Computed values

orthorhombic Mg1 Sn4 Y4 [Pnma, no. 62] was studied in r2SCAN meta-GGA, where its DOS(EF) equals 0.50 per eV per atom.
Within r²SCAN+rVV10, monoclinic Au1 Br5 La4 [C2/m, no. 12] is found to have a DOS(EF) of 0.45 per eV per atom.
EuNi2Si2 [I4/mmm] was studied in r2SCAN meta-GGA, where its DOS(EF) equals 0.87 per eV per atom.
rhombohedral F2 In1 V1 [R-3m, no. 166] was studied in r²SCAN+U+rVV10, where its DOS(EF) equals 0.16 per eV per atom.
Hf [Cmcm] was studied in r2SCAN meta-GGA, where its DOS(EF) equals 0.94 per eV per atom.
orthorhombic Cu2 S3 Sn1 [Cmc21, no. 36] was studied in r2SCAN meta-GGA, where its DOS(EF) equals 0.003 per eV per atom.
tetragonal Se2 Zr3 [I4/mmm, no. 139] was studied in r²SCAN+rVV10, where its DOS(EF) equals 0.33 per eV per atom.
orthorhombic As1 Mn1 Nb1 [Pnma, no. 62] was studied in r2SCAN meta-GGA, where its DOS(EF) equals 0.45 per eV per atom.
La4ON3 [Pm-3m] was studied in r2SCAN meta-GGA, where its DOS(EF) equals 0.20 per eV per atom.
rhombohedral Ca2 Co7 [R-3m, no. 166] was studied in r2SCAN meta-GGA, where its DOS(EF) equals 0.50 per eV per atom.
orthorhombic Ge5 Ru3 Tm2 [Ibam, no. 72] was studied in r2SCAN meta-GGA, where its DOS(EF) equals 0.14 per eV per atom.
Within r2SCAN meta-GGA, cubic Ag3 O4 Sr1 [Pm-3n, no. 223] is found to have a DOS(EF) of 0.36 per eV per atom.
Within r2SCAN meta-GGA, LaNiCu4 [P-6m2] is found to have a DOS(EF) of 0.47 per eV per atom.
Within r2SCAN meta-GGA, HfZrTa2Si2 [I4mm] is found to have a DOS(EF) of 0.40 per eV per atom.
Within r2SCAN meta-GGA, rhombohedral Fe3 In1 S2 Sn1 [R-3m, no. 166] is found to have a DOS(EF) of 0.34 per eV per atom.
cubic Co6 In1 Zr12 [Im-3, no. 204] was studied in r2SCAN meta-GGA, where its DOS(EF) equals 1.09 per eV per atom.
tetragonal Pt4 Sb3 Sr2 Zn1 [P-4m2, no. 115] was studied in r2SCAN meta-GGA, where its DOS(EF) equals 0.38 per eV per atom.
tetragonal Co2 Ge2 Lu1 [I4/mmm, no. 139] was studied in r2SCAN meta-GGA, where its DOS(EF) equals 0.35 per eV per atom.
monoclinic As2 Cu1 Hf4 Ni1 [Pm, no. 6] was studied in r2SCAN meta-GGA, where its DOS(EF) equals 0.57 per eV per atom.
Within r2SCAN meta-GGA, tetragonal Co2 Ga1 Nb2 [P4/mbm, no. 127] is found to have a DOS(EF) of 0.43 per eV per atom.
Within r2SCAN meta-GGA, W5Mo6Cr [Immm] is found to have a DOS(EF) of 0.53 per eV per atom.
Within r2SCAN meta-GGA, tetragonal Ca5 In2 Sn1 [I4/mcm, no. 140] is found to have a DOS(EF) of 0.64 per eV per atom.
tetragonal As3 Ca2 Ni4 Pt1 [P-4m2, no. 115] was studied in r2SCAN meta-GGA, where its DOS(EF) equals 0.70 per eV per atom.
monoclinic Pd2 Pt1 Zr3 [P21/m, no. 11] was studied in r2SCAN meta-GGA, where its DOS(EF) equals 0.69 per eV per atom.
Within r2SCAN meta-GGA, orthorhombic Nb14 Pt1 Sn1 [Cmmm, no. 65] is found to have a DOS(EF) of 0.90 per eV per atom.
Within r2SCAN meta-GGA, orthorhombic Ag4 Ga1 Zn1 [Pmm2, no. 25] is found to have a DOS(EF) of 0.21 per eV per atom.
orthorhombic Ag2 Ca1 Sn3 [Immm, no. 71] was studied in r2SCAN meta-GGA, where its DOS(EF) equals 0.39 per eV per atom.
Mg3IrPd2In3 [P-62m] was studied in r2SCAN meta-GGA, where its DOS(EF) equals 0.34 per eV per atom.
tetragonal Ca5 Pt3 [I4/mcm, no. 140] was studied in r2SCAN meta-GGA, where its DOS(EF) equals 0.30 per eV per atom.
orthorhombic Ca2 Ga3 Zn5 [Ibam, no. 72] was studied in r2SCAN meta-GGA, where its DOS(EF) equals 0.34 per eV per atom.
Within r2SCAN meta-GGA, orthorhombic Ir1 Mn1 Pt1 Ta1 [Pmmm, no. 47] is found to have a DOS(EF) of 0.50 per eV per atom.
tetragonal B1 In1 Pt1 Rh2 [P4/mmm, no. 123] was studied in r2SCAN meta-GGA, where its DOS(EF) equals 0.11 per eV per atom.